Calculations on RuSi4P4 [P1] with r2SCAN yield a bulk elastic modulus of 128 GPa.
Calculations on chrysoberyl (BeAl2O4) with r2SCAN+rVV10 yield a bulk elastic modulus of 239 GPa. When BeAl2O4 (Pnma) is measured, the bulk modulus is 242 GPa (chrysoberyl, single crystal, isothermal, pressure derivative assumed 4, static compression).
With r2SCAN+rVV10, we obtain for BaSn3S4 [Pm, no. 6] a bulk elastic modulus of 39 GPa.
Calculations on HfRuGe [P-62m, no. 189] with r2SCAN yield a bulk elastic modulus of 203 GPa.
Calculations on Sr2Zn3Al [P-6m2, no. 187] with r2SCAN yield a bulk elastic modulus of 40 GPa.
Calculations on Mg2CdTeSe2 [Cmc21] with r2SCAN yield a bulk elastic modulus of 46 GPa.
Calculations on Li2PdH2 [I4/mmm, no. 139] with r2SCAN+rVV10 yield a bulk elastic modulus of 50 GPa.
Calculations on HfTi2P [Cmcm, no. 63] with r2SCAN yield a bulk elastic modulus of 152 GPa.
With r2SCAN, we obtain for Pb5ZrTi4O15 [Cmm2, no. 35] a bulk elastic modulus of 84 GPa.
Calculations on Ta3Ge [I-4, no. 82] with r2SCAN yield a bulk elastic modulus of 211 GPa.
Calculations on ZnGaSnSb3 [I-42d] with r2SCAN+rVV10 yield a bulk elastic modulus of 52 GPa.
Calculations on CaCoF6 [R-3] with r2SCAN+U yield a bulk elastic modulus of 23 GPa.
Calculations on UTi3Tc4 [Pmmm, no. 47] with r2SCAN yield a bulk elastic modulus of 204 GPa.
With r2SCAN, we obtain for Hf3Ni4Ge4 [Immm, no. 71] a bulk elastic modulus of 173 GPa.
Calculations on LaNb7O12 [P2_1/c, no. 14] with r2SCAN+rVV10 yield a bulk elastic modulus of 187 GPa.
With r2SCAN, we obtain for monoclinic LaTaO4 [P21/c] a bulk elastic modulus of 140 GPa.